First-principles data

With r²SCAN+rVV10 with HSE06 band edges, we obtain for the point defect Pb_Sn in α-tin monoxide (P4/nmm) (under the most favourable growth conditions for the dopant, Δμ_Pb = 0 eV and Δμ_Sn = 0 eV relative to the elemental phases) (remark: an unsure finite-size correction; not checked against measurements) an E_form at the VBM (q = 0) of 0.20 eV and a formation energy with the Fermi level at midgap of 0.20 eV. With r²SCAN+rVV10 with HSE06 band edges, we obtain for interstitial Si in In3AlAs4 (P-43m) (an ordered alloy, in the growth that favours it most, with chemical potentials relative to the elements of 0 eV for Si) (remark: a lower state may be missing; the guest may have taken a host atom's site; an unsure finite-size correction; not checked against measurements) an E_form at the VBM (q = +4) of 1.34 eV. With r²SCAN with HSE06 band edges + a polaron self-interaction correction, we obtain for Ba on Si's site in β-Si3N4 (P63/m) (in the growth that favours it most, with chemical potentials relative to the elements of -2.52 eV for Ba and -1.6 eV for Si) (remark: not converged with the cell's size; not checked against measurements) an E_form at the VBM (q = -1) of 10.02 eV. Calculations on the point defect Cl_i in rhombohedral germanium telluride (best-case growth conditions for incorporation, μ_Cl = -1.42 eV with the elemental standard state as zero) with r²SCAN+rVV10 with HSE06 band edges + a hydrogenic model with r²SCAN's band mass (remark: a lower state may be missing; not checked against measurements) yield an E_form at the VBM (q = 0) of 2.13 eV.